{"formula": "Al₂InGaSe₂S₂", "sg": "Cm", "case": "ordered Cm structure with 67% unlike-atom pairs", "xc": "r2SCAN+D4", "remark": "doubtful: it includes the strain energy of another functional's geometry", "energy per atom referenced to the Cm-ordered phase with 0% unlike pairs [meV/atom]": -8.240}